Simulation summary

When trigonal SrRuIrO6 [No. 149] is calculated with GGA-PBEsol, the speed of sound (shear waves, polycrystal) is 2.401 km/s and the Debye temperature derived from elastic moduli is 335.7 K.
When In3GaAlSb5 [Cm] is calculated with LDA, the cell volume per atom is 31.3 Å3/atom.